Calculated properties

otherwise H-covered Si(001)-2×1 with unrebonded SB steps, reaction SiH2Cl* + H* → SiH2* + HCl(g) (elimination from an adsorbed fragment; the group's Cl leaves with the other site's H) at two neighbouring atoms of a step's edge (Si-SiH2Cl and Si-H), 4.73 nm² cell by HSE06-D3(BJ)//r2SCAN+rVV10 with a CCSD(T) cluster correction (remark: not checked against measurements; a lower path may exist; the path's product lies well above the lowest) => reverse barrier from the adsorbed products 0.00 eV
α-cristobalite SiO2(101) with 4.9 single silanols per nm², reaction O-Hf(NEtMe)3* + H2Se → O-Hf(NEtMe)2(SeH)* + HNEtMe (co-reactant's ligand exchange; following O-H* + Hf(NEtMe)4 → O-Hf(NEtMe)3* + HNEtMe; the grafted Hf is bonded to one O and one OH of the surface), 1.63 nm² cell by RPBE//r2SCAN+rVV10 (remark: r2SCAN+rVV10 missed its lab check on barriers; a lower path may exist; other bonds change too) => reverse barrier from the adsorbed products 0.27 eV
regular O atom near the interface of amorphous Al2O3 on β-Ga2O3(-201), 2.6 Å into the amorphous Al2O3 from interface 2, total charge +1, reaction: O-H → H on another O, sought towards the channel's middle by HISS (remark: one path at one site in one model; the products have a lower arrangement; not checked against measurements) => back-reaction barrier, Eb,rev 0.74 eV, ΔE_rxn -0.55 eV
GaN(0001), with three Cl for every four top Ga atoms, etch step *GaCl2 + *N + HF(g) + H2O(g) → *GaCl2-F + *N-H + H2O(g) (HF splitting its H-F bond over GaCl2 and N, with H2O as the proton's relay), 1.05 nm² cell by r2SCAN+rVV10 (remark: not checked against measurements; a higher saddle may lie on the way; other bonds change too; the polar slab has an unscreened field; the product isn't quite the equation's; the saddle covers only a later part of the step; the saddle covers only part of the step) => reverse barrier from the adsorbed products 1.31 eV
SiO2 on Si(001), Si dangling bond (backed by three Si, a model of the Pb1 centre) near the interface, 0.6 Å into the Si from interface 2, total charge 0, reaction: Si-H + NH3 → Si-NH2 + H2 by r2SCAN+rVV10 (remark: one path at one site in one model; an end point may not be fully relaxed; more than one step, with one saddle converged; not checked against measurements) => back-reaction barrier, Eb,rev 1.54 eV
hydroxylated rutile SnO2(110) with 4.7 terminal OH and 4.7 μ-OH per nm², reaction O-H* + Sn(NMe2)4 → O-Sn(NMe2)3* + HNMe2 (first ligand exchange), 1.29 nm² surface cell by rev-vdW-DF2//r2SCAN+rVV10 (remark: r2SCAN+rVV10 missed its lab check on barriers; a barrierless path may exist; other bonds change too; sensitive to the slab's thickness) => reverse barrier from the adsorbed products 0.74 eV, energetic span δE, max(Ej − Ei) with state j after state i, desorption included 0.70 eV
V_O near the a-Al2O3/a-In3GaZn2O8 interface, 1.4 Å into the amorphous Al2O3 from interface 2, total charge +1, reaction: H in the O vacancy → the vacancy + H on a nearby anion by r2SCAN meta-GGA (remark: one path at one site in one model; the products have a lower arrangement; not checked against measurements) => back-reaction barrier, Eb,rev 0.60 eV, ΔE_rxn 1.41 eV
clean (001) surface of germanium with 2×1 periodicity, reaction BH3(g) → BH2* + H* (dissociative adsorption) at the two atoms of one dimer (bare Ge and bare Ge), 2.56 nm² surface cell by r2SCAN+rVV10 (remark: this method missed its lab check on barriers; other bonds change too) => reverse barrier height Eb,rev 0.16 eV
Si0.75Ge0.25(001)/SiO2 interface with Si0.75Ge0.25 pseudomorphically strained to Si, Si dangling bond (backed by two Si and one Ge, a centre of the Pb family) near the interface, 0.9 Å into the Si0.75Ge0.25 from interface 1, total charge 0, reaction: Si-H → bare Si + H in a nearby bond by HISS (remark: one path at one site in one model; more than one step, with one saddle converged; the products have a lower arrangement; the same calculation in HSE06 missed its lab check) => back-reaction barrier, Eb,rev 0.67 eV
C dangling bond (three Si back bonds) near the interface of SiO2 with the polar faces of 4H-SiC, 0.8 Å into the 4H-SiC from interface 2, the C face, (000-1), of 4H-SiC against SiO2, total charge 0, reaction: C• + H2O → C-OH + H by r2SCAN meta-GGA (remark: one path at one site in one model; the released atom ends up bonded, not free; an end point may not be fully relaxed; not checked against measurements) => back-reaction barrier, Eb,rev 0.81 eV
H-covered Si0.5Ge0.5(100) surface (2×1, 1 H on each dimer atom), etch step (*Si)Ge(OH)3 + H2O(g) → *SiH + Ge(OH)4(g) (H2O breaking the last Ge-Si back bond; once the site has reacted with 2 H2O), Ge site with initial Ge-O bond lengths of 1.78, 1.79 and 1.80 Å and Ge-Si of 2.39 Å, cleavage of the 2.39 Å bond, 1.22 nm² surface cell by HSE06-D3(BJ)//r2SCAN+rVV10 with a CCSD(T) cluster correction (remark: r2SCAN+rVV10 missed its lab check on barriers; a higher saddle may lie on the way; may include the relief of strain in an etched pit; one random arrangement of the alloy; the saddle covers only part of the step) => reverse barrier from the adsorbed products 2.01 eV
uncovered monoclinic HfO2 (001), etch step *HfF2 + HF(g) → *HfF2-F + H (on 1 O) (HF splitting its H-F bond; once the site has reacted with 2 HF), 1.06 nm² surface cell by HSE06-D3(BJ)//r2SCAN+rVV10 (remark: not checked against measurements; a barrierless path may exist; a higher saddle may lie on the way; a lower path may exist; the product is barely a minimum; the saddle covers only a later part of the step; the saddle covers only part of the step; the saddle may be that of another motion; the surface is metastable, as it has a lower form) => transition-state energy relative to the final state, ETS − EFS 0.00 eV
dangling bond on a Si atom with two Si-Ge bonds and one Si-O bond near the interface of a HfO2/SiO2 gate stack on Si0.75Ge0.25(001) pseudomorphically strained to Si, 0.4 Å into the Si0.75Ge0.25 from interface 4, the lower (001) face of Si0.75Ge0.25 against SiO2, total charge 0, reaction: Si-H + HF → Si-F + H2 by r2SCAN meta-GGA (remark: one path at one site in one model; the products have a lower arrangement; not checked against measurements) => back-reaction barrier, Eb,rev 2.46 eV, ΔE_rxn -0.53 eV
As dangling bond (backed by three Ga) near the interface of HfO2 on GaAs(110), 1.2 Å into the GaAs from interface 2, the lower (110) face of GaAs against HfO2, total charge +1, reaction: As-H + H in a bond of the channel → bare As + H2 by HSE06 hybrid DFT (remark: one path at one site in one model; the bonds that change differ from those named; the end was held apart, and is no minimum; the H2 is bound to the site; a doubtful saddle; no saddle lies above both ends; the products have a lower arrangement; a lower spin state wasn't relaxed; not checked against measurements) => back-reaction barrier, Eb,rev 0.00 eV
Ru(0001) with 1.0 Br per nm² on its terrace, etch step *Ru + *Br → RuBr(g) (the Ru is an adatom, and takes Br from the terrace), 1.01 nm² cell by RPBE//r2SCAN+rVV10 (remark: not checked against measurements; a structure isn't fully relaxed; its electronic state is in doubt) => reverse barrier from the adsorbed products 0.08 eV
a-InGaZnO4 with 6.9 OH/nm², etch step *In + *OH + HF(g) + H2O(g) → *In-F + H2O(g) + H2O(g) (HF turning OH into H2O, with H2O as the proton's relay, with its F going to In), 1.16 nm² surface cell by r2SCAN+rVV10 (remark: not checked against measurements; a barrierless path may exist; a higher saddle may lie on the way; one patch of a glass that a learned potential made; the saddle covers only a later part of the step; the saddle covers only part of the step; the surface is metastable, as it has a lower form) => reverse barrier from the adsorbed products 0.18 eV
β-Si3N4(0001) with 6.0 × 10^14 cm⁻² NH2 and 6.0 × 10^14 cm⁻² NH, etch step (*N)2SiF2 + H(g) → (*N)SiF2• + *NH (H• breaking the Si-N back bond, from the N side; once the site has reacted with 1 HF; the site also has a dative bond to *NH2), 1.50 nm² surface cell by RPBE//r2SCAN+rVV10 (remark: r2SCAN+rVV10 missed its lab check on barriers; its electronic state is in doubt; semilocal DFT tends to lower or remove radicals' barriers) => transition-state energy relative to the final state, ETS − EFS 0.40 eV
dangling bond on an As atom back-bonded to two Ga atoms close to the As-terminated GaAs(001)/Al2O3 interface, 0.7 Å into the GaAs from interface 1, the upper As-terminated (001) face of GaAs against Al2O3, total charge +1, reaction: As-H + H in a bond of the channel → bare As + H2 by HISS (remark: one path at one site in one model; the bonds that change differ from those named; an end point may not be fully relaxed; more than one step, with one saddle converged; not checked against measurements) => back-reaction barrier, Eb,rev 1.61 eV
N DB with two Si back bonds near the Si2N2O/(001) Si interface, 0.9 Å into the amorphous Si2N2O from interface 1, total charge 0, reaction: N-H → bare N + H in a nearby bond by HISS (remark: one path at one site in one model; the atom ends bonded to another, not bare; the bonds that change differ from those named; not checked against measurements) => back-reaction barrier, Eb,rev 2.29 eV, ΔE_rxn 0.56 eV
As dangling bond backed by one As atom, one Ga atom and one In atom near the Al2O3 interface with the As-terminated (001) face of In0.5Ga0.5As, 1.4 Å into the In0.5Ga0.5As from interface 2, the lower As-terminated (001) face of In0.5Ga0.5As against Al2O3, total charge 0, reaction: As• + H2 → As-H + H by RPBE (remark: one path at one site in one model; a route with other bond changes is lower; the released atom ends up bonded, not free; the end was held apart, and is no minimum; a doubtful saddle; no saddle lies above both ends; not checked against measurements) => back-reaction barrier, Eb,rev 0.00 eV
V_O near the a-Al2O3/a-InGaZn4O7 interface, 0.7 Å into the amorphous Al2O3 from interface 1, total charge +1, reaction: H in the O vacancy → the vacancy + H on a nearby anion by HSE06 hybrid DFT (remark: one path at one site in one model; the products have a lower arrangement; not checked against measurements) => back-reaction barrier, Eb,rev 0.88 eV, ΔE_rxn 0.87 eV
near-interface Si dangling bond (back bonds: 2 N, 1 O) in Si4O5N2 on Si(001), 1.9 Å into the amorphous Si4O5N2 from interface 1, total charge 0, reaction: Si-H + NH3 → Si-NH2 + H2 by RPBE (remark: one path at one site in one model; a route with other bond changes is lower; an end point may not be fully relaxed; more than one step, with one saddle converged; not checked against measurements) => back-reaction barrier, Eb,rev 2.57 eV
V_O near the a-HfO2/a-InGa3Zn2O8 interface, 2.0 Å into the amorphous HfO2 from interface 2, total charge +2, reaction: H in the O vacancy + H on a nearby anion → the vacancy + H2 by HISS (remark: one path at one site in one model; not checked against measurements) => back-reaction barrier, Eb,rev 0.13 eV
N dangling bond (backed by three Ga) near the interface of Al2O3 on GaN(0001), 1.0 Å into the GaN from interface 2, the N face, (000-1), of GaN against Al2O3, total charge 0, reaction: N• + H2 → N-H + H by HSE06 hybrid DFT (remark: one path at one site in one model; not checked against measurements) => back-reaction barrier, Eb,rev 0.55 eV